Calculations on Al$_{3}$Ba$_{2}$Ge$_{4}$Ni [C222] with PBEsol (remark: doubtful: the cell and its end members may not have kept one structure) yield an energy of mixing from BaAl2Ge2 and BaNi2Ge2 in the I4/mmm structure of 22.14 meV/atom.